First-principles data

Compound; Symmetry; System; Theory; Remark; Result
vanadium trialuminide; I4/mmm, No. 139; (1 0 1) slab, stepped D0₂₂ slab (17.0 Å), surface mesh 4.89 × 7.21 Å with 74° between the cell edges, V atom 1.67 Å below the uppermost atom; DFT-r2SCAN; r2SCAN probably overstates the clean faces' magnetism; "Bader effective charge Q 0.05 e; shortest V-Al interatomic distance 2.604 angstrom; atomic magnetic moment 1.03 μB"
hydroxylated α-cristobalite SiO2(101) (single silanols, 4.9 OH/nm²); -; "band of the Si-O stretch of OH bonded to Si (mixed with the bend of OH bonded to Ge; motion of the slab's own bonds; 4 modes per cell) at the reacting site before the step Ge-O-H* + Hf(NMe2)4 → Ge-O-Hf(NMe2)3* + HNMe2 (earlier: GeCl4 binds at O-H and loses Cl as HCl, then H2O replaces the grafted group's Cl with OH, releasing HCl (three times)), 1.6 nm² per periodic cell"; rev-vdW-DF2; not checked against measurements; infrared band strength per cell for out-of-plane polarisation 250 km/mol
reaction Ru(cyclo[C(CH2CH2)CHCHCHCH])(EtCp)* → Ru(EtCp)* + cyclo[C(CH2CH2)CHCHCHCH]* on Ru(10-11); -; -; harmonic transition-state theory on optB88-vdW//rev-vdW-DF2; "the same calculation in rev-vdW-DF2 missed its lab check on barriers; an adsorbate's ring lies on the surface, and has nearly left its metal"; "log10 of the rate constant of the forward reaction in s⁻¹ at 200 °C 11.5; log10 of the rate constant of the forward reaction in s⁻¹ at 300 °C 11.8; log10 of the rate constant of the forward reaction in s⁻¹ at 400 °C 12.0"
tantalum(III) nitride; P-62m, No. 189; I bound to the Ta vacancy, energetically preferred site on the tantalum sublattice, iodine adjacent to 3 N and 1 Ta; DFT-r2SCAN; -; "I vibrational energy ħω (lowest of three modes, frozen host lattice) 15 meV; second-lowest of the three local vibrational mode energies of I (host atoms fixed) 17 meV; highest I vibrational frequency ħω in the rigid-lattice approximation 17 meV"
a-GaZnO (Ga:Zn = 1:1); -; "O atom (bonded to 1 Ga and 3 Zn; 3.14 Å from the defect) at an O vacancy with one H 2.2 Å away (charge -1; as H on metal; the missing O was bonded to 1 Ga and 3 Zn; the metals nearest to the vacant site are Zn at 1.5 Å, Zn at 1.9 Å, Zn at 2.1 Å, Ga at 2.3 Å and Ga at 3.4 Å)"; DFT-r2SCAN; "not checked against measurements; a learned potential made the glass; the structure isn't a minimum in HSE06; metals trap two of the electrons; without the cell's charged background, about 0.2 eV higher per unit of positive charge; with the core hole its sign may differ"; "initial-state oxygen 1s core-electron binding energy minus its mean value in the film without defects -0.21 eV; initial-state O 1s core-level shift (CLS) from the same atom's binding energy in the pristine structure -0.41 eV"
zinc-blende GaP; F-43m; Cr on Ga's site, charge -2, spin 5/2, about Td symmetry, nucleus: Ga with 4 P at 2.36 to 2.37 Å, 5.44 Å from the atom with the most spin, mean of 6 alike; r2SCAN on HSE06 geometries; "the isotropic part lacks core polarization; in a test radical the isotropic part was over 25% off the all-electron value"; "⁶⁹Ga isotropic hyperfine coupling 1.42 MHz; axial hyperfine coupling constant b of ⁶⁹Ga (with A∥ = a + 2b) 0.09 MHz"
GaN; P63mc; interstitial Mg at the threading edge (a-type) dislocation, Burgers vector 1/3⟨11-20⟩, line along [0001], glide plane (1-100), core structure: 8 ring, one defect per 10.4 Å of line; DFT-r2SCAN; "this method missed its lab check in Si; the clean core has a lower form, which was corrected for; the core shifts or is rebuilt, so it depends on the defects' spacing"; E_b to the dislocation (E_b > 0 attractive), E_F at midgap, q_core = +1, q_bulk = +2 4.04 eV
excess Sb atom in non-crystalline TiSi; -; starting positions at the largest voids, after relaxation, mean over sites; DFT-r2SCAN; "not checked against measurements; a learned potential made the glass"; insertion energy relative to bulk Sb 1.15 eV